Relaxed structures from a DFT study of the gas-phase oxidative addition PtCl2(CO) + HBr → PtHBrCl2(CO)

They can include metastable forms and fragments. Learned potentials proposed many of the starting structures.

A free molecule (1 Br, 1 C, 2 Cl, 1 H, 1 O and 1 Pt atoms, singlet), relaxed in ωB97X-D3(BJ):
7
pbc="F F F"
Pt 0.095 -0.391 -0.208
Br 2.409 0.196 0.175
C -0.349 1.497 -0.122
O -0.611 2.588 -0.064
Cl 0.619 -2.569 -0.366
Cl -2.101 -0.842 -0.702
H -0.061 -0.479 1.288

The reactants' complex (1 Br, 1 C, 2 Cl, 1 H, 1 O and 1 Pt atoms, singlet), relaxed in ωB97X-D3(BJ):
7
pbc="F F F"
Pt -0.046 0.165 0.126
C -1.652 -0.272 0.935
O -2.631 -0.539 1.432
Cl -0.003 -1.799 -1.071
Cl 0.054 2.162 1.244
Br 2.123 0.754 -0.959
H 2.154 -0.472 -1.707
